According to r2SCAN+rVV10, Au₂Bi₂Sr (I4/mmm) has an ε_1 at 633 nm of 6.2 and an imaginary part of the dielectric function at 633 nm of 17.
At the r²SCAN level, CaNi₅Sc₄ (P4/mmm) shows an ε_1 at 633 nm of -2.6 and an imaginary part of the dielectric function at 633 nm of 7.3.